Simulation summary

hydroxylated monoclinic HfO2 (001) facet with 7.6 μ-OH groups per nm², surface O atom (bonded to 2 Hf, and to Hf of the adsorbate; 0.1 Å below the adsorbate-free surface's top heavy atom) beside the adsorbed product of the step O-H* + (O)2HfCl2* → (O)3HfCl* + HCl (earlier: HfCl4 binds at O-H and loses Cl as HCl, then the grafted group loses Cl as HCl to another O-H), coverage 0.95 per nm² by HSE06 ΔSCF on r2SCAN+rVV10 geometries (remark: its lab check passed, but had no case like this; the product may have lower forms) -> O 1s core-level binding energy (CLBE, from the surface's pre-adsorption vacuum level, aligned to one measured peak) 534.95 eV, oxygen 1s core-electron binding energy shift (ΔCEBE) from the same level in the substrate -0.36 eV